Computed values

r2SCAN run on Ca2PtAlO6 (space group P21/c), at 600 K (remark: metallic, and in good metals electrons carry most of the heat; the lattice part leaves out scattering by electrons, so may be too high) finished: lattice thermal conductivity (a) = 3.7 W/(m K), lattice thermal conductivity (b) = 3.9 W/(m K), lattice thermal conductivity (c) = 4.2 W/(m K)
r2SCAN run on Zr₆CoGa₂ (space group P6̄2m) finished: vibrational free energy (50 K) = 26 meV/atom, vibrational free energy (100 K) = 22 meV/atom, vibrational free energy (200 K) = 1 meV/atom, vibrational free energy (298 K) = -31 meV/atom, vibrational free energy (600 K) = -173 meV/atom, vibrational free energy (1000 K) = -421 meV/atom
r²SCAN+U run on ZnNiF5 (space group C2/c) finished: mean phonon frequency (Zn) = 182 cm-1, mean phonon frequency (Ni) = 325 cm-1, mean phonon frequency (F) = 300 cm-1
r²SCAN + spin-orbit coupling run on GaAl2N3 (space group Cm), holes finished: highest power factor over relaxation time (300 K) = 16 ×10¹⁰ W/(m K² s), highest power factor over relaxation time (600 K) = 40 ×10¹⁰ W/(m K² s), highest power factor over relaxation time (900 K) = 58 ×10¹⁰ W/(m K² s)
HSE06 + spin-orbit coupling run on MgHg₂Se₂S (space group Cmc2₁), mobile electrons finished: Seebeck coefficient at 900 K (doping 1e+18 per cm³) = -378 μV/K, Seebeck coefficient at 900 K (doping 1e+19 per cm³) = -193 μV/K, Seebeck coefficient at 900 K (doping 1e+20 per cm³) = -67 μV/K
r2SCAN run on Sc3Se2S2 (space group C2/m) finished: percent change of axes for 1 percent of volume (a) = 0.35, percent change of axes for 1 percent of volume (b) = 0.30, percent change of axes for 1 percent of volume (c) = 0.38
r²SCAN + spin-orbit coupling run on Hg3SeS2 (space group Cc) (remark: The undoped crystal's own electrons and holes change the coefficient by 10 μV/K or more up to 10¹⁹ per cm³ at 300 K, up to 10²⁰ at 600 K and up to 10²⁰ at 900 K, and the second set's often at heavier doping and lower temperature too. Those values, of which some even have their sign reversed, hang on the overlap, and on giving electrons and holes the same relaxation time. r2SCAN can close a real gap) finished: undoped Seebeck coefficient (300 K) = -45 μV/K, undoped Seebeck coefficient (600 K) = -38 μV/K, undoped Seebeck coefficient (900 K) = -32 μV/K
r2SCAN run on ordered In₀.₇₅Ga₀.₂₅P (space group P4̄3m) finished: electron Frohlich coupling = 0.125, electron polaron binding = 5.4 meV, electron polaron mass = 0.093 m_e, hole Frohlich coupling = 0.297, hole polaron binding = 13 meV, hole polaron mass = 0.58 m_e